Simulation summary

[r²SCAN+rVV10] bare TiN(100) surface, Al atom (bonded to O and 2 C, and to N of the surface) of intact adsorbed AlMe2(OiPr), adsorption density 0.86 nm⁻²: aluminum–oxygen bond length = 1.79 Å, shortest Al-C bond distance = 1.98 Å, largest bonded Al–C distance = 1.99 Å, adsorbate–substrate bond distance d(Al–N) = 1.92 Å, height relative to the topmost heavy atom of the surface before adsorption = 2.0 Å
[r²SCAN+rVV10] bare α-Al2O3(0001), surface Al atom (bonded to 3 O, and to As of the adsorbate; 0.2 Å above the adsorbate-free surface's top heavy atom) beside intact adsorbed AsH3, coverage 0.73 per nm²: aluminum–oxygen bond length = 1.71 Å, surface–adsorbate Al–As bond length = 2.56 Å
[r²SCAN+rVV10] adsorbate-free Rh(111), Al atom (bonded to O and 2 C, and to 2 Rh of the surface) of intact adsorbed AlMe2(OiPr), adsorption density 1.01 nm⁻² (remark: partly dissociated, with a bond stretched by over 18%; at best metastable, as a reacted form is lower): aluminum–oxygen bond length = 1.78 Å, shortest Al-C bond distance = 1.95 Å, largest bonded Al–C distance = 2.33 Å, adsorbate–substrate bond distance d(Al–Rh) = 2.50 Å, height relative to the topmost heavy atom of the surface before adsorption = 2.1 Å
[r²SCAN+rVV10] a-SiO2 (4.1 Si-CH3/nm²), Al atom (bonded to O and 2 C, and to O of the surface) of intact adsorbed AlMe2(OiPr), adsorption density 0.69 nm⁻² (remark: one small patch, and a learned potential made the glass): aluminum–oxygen bond length = 1.85 Å, shortest Al-C bond distance = 1.92 Å, largest bonded Al–C distance = 1.96 Å, adsorbate–substrate bond distance d(Al–O) = 1.85 Å, height relative to the topmost heavy atom of the surface before adsorption = -1.0 Å